Calculated properties

A statistically disordered mixed crystal of Pb0.057Ge0.943Te in R3m, #160 was studied in HSE06 hybrid DFT, where its theoretical smallest direct band-gap energy Eg,dir equals 1.02 eV and its theoretical bandgap bowing coefficient b equals -0.27 eV.
Within HSE06 hybrid DFT, the H(i) defect in Ti3GeO8 in C222, #21 (remark: further charges may be stable) is found to have a (0/1+) defect level above the top of the valence band of 3.74 eV and a (0/1+) defect level below the bottom of the conduction band of 0.23 eV.
the SrCaN2(001) surface in C2/m, #12 (Ca-terminated, with N beneath, from the bulk band edges) was studied in HSE06 hybrid DFT, where its ionization energy equals 2.32 eV.
Within r²SCAN+rVV10, Tl2SnTeO6 in P-31c, #163 is found to have a monolayer EA of 2.57 eV, an overall nucleus-to-nucleus thickness of the 2D sheet of 5.23 angstrom, a relaxation strain of the exfoliated layer of -0.4 %, an interlayer distance in the bulk crystal of 6.94 angstrom and a closest interlayer contact distance of 3.53 angstrom.
Within HSE06 hybrid DFT, the La2NiO3F2(110) surface in Cccm, #66 (La-terminated, with F beneath, from the bulk band edges) is found to have an ionization energy of 3.89 eV.
Within r²SCAN+rVV10, the K4ZnBi2(010) surface in C2221, #20 (terminated by a half-occupied layer of K, with K2Zn beneath, from the bulk band edges) is found to have an ionization energy of 2.48 eV.
Within r2SCAN meta-GGA, the Ba3Sn5(001) surface in Cmcm, #63 (terminated by 2 Ba, with Sn beneath) is found to have an electron work function of 2.25 eV.
Within HSE06 hybrid DFT, the S(O)–Al(Hf) pair in monoclinic HfO2 (remark: Al_Hf–S_O(+7) has rearranged away from the named sites; the host may rearrange around Al_Hf–S_O(+7); Al_Hf–S_O(+7) may not be converged; a level of Al_Hf–S_O may be missing) is found to have a net spin magnetic moment ms at defect charge +7 of 0 μB.
Within HSE06 hybrid DFT, the MgFe2O4(001) surface in Cmcm, #63 (O-terminated, with Fe beneath, from the bulk band edges) is found to have an ionization energy of 7.41 eV.
Within r²SCAN with HSE06 band edges, Sr vacancy in SrMgSi in Pnma (in the growth that favours it most) is found to have a formation energy at the VBM for charge state 0 of 1.93 eV, a formation energy at the VBM for charge state -1 of 1.94 eV and a formation energy at the VBM for charge state -2 of 1.97 eV.
The V(Ba) defect in barytocalcite BaCa(CO3)2 was studied in r²SCAN with HSE06 band edges (remark: further charges may be stable), where its zero-phonon transition energy for electron capture by the q = -1 defect equals 4.58 eV, its Franck–Condon relaxation energy on electron trapping by the -1 charge state equals 1.30 eV, its ⟨ħω⟩ (e⁻ capture, initial q = -1) equals 89 meV, its classical energy barrier to non-radiative electron capture by the defect in charge state -1 equals 2.06 eV, its emission peak energy for radiative electron capture in charge state -1 equals 3.28 eV and its luminescence band width at 300 K for capture of an electron by the defect with charge -1 equals 0.83 eV.
Within HSE06 hybrid DFT, the Sn(i) defect in Ti2SnO6 in P-31m, #162 (remark: further charges may be stable) is found to have a (3+/4+) defect level above the top of the valence band of 3.35 eV, a (3+/4+) defect level below the bottom of the conduction band of 0.12 eV, a (2+/3+) defect level above the top of the valence band of 3.40 eV, a (2+/3+) defect level below the bottom of the conduction band of 0.07 eV, a (1+/2+) defect level above the top of the valence band of 3.44 eV and a (1+/2+) defect level below the bottom of the conduction band of 0.03 eV.